First-principles data

At the r²SCAN level, Cu substituting for Ta at the (10-12) twin boundary in WC-type TaN (most stable site, one solute atom per 0.69 nm²) shows a d_min(Cu-N) at the Cu solute of 2.32 Å, a d_min(Cu-Ta) at the Cu solute of 2.80 Å, a Bader charge on the Cu solute atom of -0.13 e and a Cu solute Voronoi volume of 14.9 Å^3. At the PBEsol ΔSCF on r2SCAN geometries level, As on Si's site next to Sc on Si's site in 4H-SiC (space group P63mc) (4H polytype, charge 0, on the Si site with 4 C at 1.89 to 1.90 Å and the Si site with 4 C at 1.88 to 1.89 Å, atom: C with 2 Si at 1.85 Å, 1 As at 1.88 Å and 1 Sc at 2.17 Å, 1.9 Å from the defect) (remark: such values missed their lab check) shows a C 1s XPS chemical shift vs. the equivalent site in the defect-free crystal of -0.14 eV and a ΔE_B(C 1s) relative to the perfect-crystal C site average of -0.12 eV. According to one-shot HSE06 on r2SCAN+rVV10 orbitals and geometries, an unsupported 6-cation-layer ZrO₂ (101) slab cleaved from the tetragonal P42/nmc phase (indexed on a 3.6 × 3.6 × 5.2 Å cell, with 2 H2O taken up on each face, doped with 1 Al for Zr and 1 interstitial H per 45 Å² cell, dopants in the middle layers) (remark: not checked against measurements; the doped film is only metastable; sensitive to the arrangement of H; the k-mesh can miss a band edge) has an ionization energy of the surface with the higher vacuum level of 7.56 eV, an ionisation energy I measured to the lower of the slab's two vacuum levels of 7.44 eV, an electron affinity (E_vac − E_C), higher-E_vac face of 1.89 eV, an EA (lower-vacuum-level face) of 1.78 eV and a calculated E_g (counting any surface states) of 5.67 eV. According to r²SCAN, cleavage through a sheet of Cu on Ir sites in the (111) plane of iridium (Ir) (space group Fm3̄m) (1 Cu per 4 primitive in-plane unit cells (planar density 3.91 × 10¹⁴ cm⁻²), electrically neutral cell, fracture plane between layers initially 2.22 Å apart) (remark: this method missed its lab check) has a relaxed ΔW_sep per Cu atom (bulk-to-surface E_seg, negative if embrittling) of -0.18 eV and a relative shift of the relaxed separation work from the pure-crystal value of -2.2 %. At the finite-field PBEsol level, those unreacted O-H bonds that were held in place (3 per cell) around the step O-H* + WF6 → O-WF5* + HF on hydroxylated monoclinic HfO2(-111), with 2.3 terminal OH and 2.3 bridging OH per nm² (1.3 nm² cell) (remark: not checked against measurements; other bonds also changed, which the equation doesn't show; each bond is taken as a local mode) shows an integrated molar absorption coefficient summed over their IR stretching bands (before the step, field normal to the surface) of 62 km/mol. According to r2SCAN+rVV10, a parallel bilayer of CdI2-type PbBr2 sliding from AbC AbC to AbC BcA stacking (stacking notation starts at the bottom, capitals mark anions) (remark: not checked against measurements) has an interlayer binding energy (in AbC BcA stacking) of 10.31 meV/Å², a sliding barrier starting from the AbC BcA stacking configuration of 22.06 meV per unit cell, a sliding barrier per area (out of AbC BcA stacking) of 1.331 meV/Å², a sliding energy barrier from AbC AbC stacking of 18.00 meV per unit cell and a peak interlayer shear stress (out of AbC BcA stacking) of 264 MPa. At the r2SCAN molecular dynamics level, the recoil ejection of Br from the surface of initially clean asymmetric-dimer Ge(100)-p(2×2) with HBr added to a coverage of 1.6 × 10¹⁴ cm⁻² (T = 0 K, cell area A = 1.28 nm², E_recoil = 3.871 eV, outward and ⊥ surface, outermost Br bound to 1 surface Ge, single trajectory) shows an upward displacement of the Br atom at 18.39 fs of 0.54 Å, an upward displacement of the Br atom at 38.19 fs of 1.04 Å, an upward displacement of the Br atom at 62.39 fs of 1.54 Å, an upward displacement of the Br atom at 90.99 fs of 2.01 Å and an upward displacement of the Br atom at 128.39 fs of 2.50 Å. According to HSE, Al-site Mn in indium aluminum phosphide (InAl₃P₄) (space group P4̄3m) (chemically ordered alloy, elemental reservoirs (Δμ_i = 0 for all species)) (remark: a hybrid suits this metal reservoir poorly; not checked against measurements) has an energy of defect formation with the Fermi level at the gap centre of 0.47 eV, a q minimizing the formation energy E_f(q) at E_F = E_g/2 above the VBM of -1 e, a defect formation energy at the valence band maximum (q = +1) of 0.94 eV, a defect formation energy at the valence band maximum (q = 0) of 1.14 eV and a defect formation energy at the valence band maximum (q = -1) of 1.68 eV. At the optB88-vdW//rev-vdW-DF2 level, CH₃CH(CH₂)CH₃ transfer from adsorbed CpAl(CH₃CH(CH₂)CH₃)2 to the Al/Ru-terminated RuAl(110) surface to leave adsorbed CpAl(CH₃CH(CH₂)CH₃) (remark: the same calculation in rev-vdW-DF2 missed its lab check; an adsorbate's ring lies on the surface, and has nearly left its metal; the barrier may be too low, as DFT didn't follow the whole path) shows an activation energy (E_a) relative to the adsorbed reactant state of 0.61 eV. At the HISS level, an unsaturated bond on a Ga atom bonded to three N atoms, close to the interface of SiO₂ on the polar faces of Al₀.₂₅Ga₀.₇₅N (0.6 Å into the Al0.25Ga0.75N from interface 1, the metal face, (0001), of Al0.25Ga0.75N against SiO2, total charge 0, reaction: among the atoms of Ga• + H2O, a step that breaks Ga-O and O-H and forms Al-O, Ga-H, Ga-O and Ga-O) (remark: one path at one site in one model; an end point may not be fully relaxed; may include a change elsewhere in the stack; the end is hardly a minimum; the reactants have a lower arrangement; the products have a lower arrangement; not checked against measurements) shows a ΔE = E_final − E_initial of 1.97 eV. According to ωB97X-D3(BJ), the gas-phase oxidative addition Ir(EtCp) + SiHCl3 → IrH(SiCl3)(EtCp) (remark: an atom bridges the metal and another atom in the product) has a r_Si–H (broken bond, product geometry) of 2.47 Å, a Mayer bond order (MBO) of the cleaved Si–H bond in the product of 0.10, a r_Ir–Si (new bond, product geometry) of 2.22 Å, a product Mayer bond order for the newly created Ir–Si bond of 1.09, a r_Ir–H (new bond, product geometry) of 1.60 Å and a product Mayer bond order for the newly created Ir–H bond of 0.84. According to LAK on r2SCAN geometries, an O atom (bonded to 1 Ga and 2 Zn; 3.85 Å from the defect) at interstitial H (charge +1; as a hydroxyl; nearest metals Ga at 2.4 Å, Zn at 2.6 Å, Ga at 3.2 Å, Zn at 3.4 Å and Zn at 3.6 Å) in amorphous Ga-Zn oxide (Ga:Zn = 1:1) (remark: such values missed their lab check; a learned potential made the glass; includes a lasting rearrangement of the glass) has a NQCC C_Q for ¹⁷O of 4.56 MHz. At the HSE level, B on Si's site next to Ti on Hf's site in HfSiO4 (space group I41/amd) (charge 0, spin 1/2, about Cs symmetry, nucleus: Ti with 8 O at 1.98 to 2.28 Å, part of the defect, 2.03 Å from the atom with the most spin) (remark: transition-metal guests' couplings missed their lab check; a lower, rearranged state exists; much of the isotropic part may be the PAW potential's error; the orbital term is left out, and may be large) shows a ⁴⁷Ti principal hyperfine coupling constant (smallest in magnitude) of 3.06 MHz, a principal value of A(⁴⁷Ti) with the second-largest magnitude of 3.34 MHz, a largest-magnitude principal value of the ⁴⁷Ti hyperfine tensor of 3.84 MHz and an a_iso^core(⁴⁷Ti) of -2.05 MHz. At the r2SCAN+rVV10 level, the reaction Ge-S + NH3 → Ge-NH2 + H-S of one molecule with one Ge-S bond in amorphous GeS2 (mean over 3 typical bonds) (remark: barely checked against measurements; a learned potential made the glass; probably about 0.2 eV too low, to judge by coupled cluster on molecules; at some sites a higher saddle may lie on the way; at some sites it includes the molecule's move from another atom, where it may react more easily) shows a barrier height from the molecule's lowest-energy configuration adjacent to the bond of 1.26 eV. According to r2SCAN+rVV10, the band of the bend of SiH bonded to three Si (2 modes per cell) at the reacting site after the step PH3(g) → PH2* + H* (at the two atoms of one dimer (bare Si and bare Si)) on 2×1 reconstruction of clean Si₀.₇₅Ge₀.₂₅(001) (A_cell = 2.4 nm²) (remark: the product may have lower forms) has an intensity-weighted harmonic frequency ΣI_iω_i/ΣI_i of 624 cm⁻¹ and a harmonic wavenumber after deuteration (H → D) of 462 cm⁻¹. At the B2GP-PLYP-D3(BJ)//ωB97X-D3(BJ) level, the gas-phase dissociative electron attachment e⁻ + Cu(acac)(thf) → Cu(acac)⁻ + THF (acac: acetylacetonato, thf: tetrahydrofuran) (remark: not checked against measurements) shows a thermodynamic threshold energy at 0 K of 0.68 eV.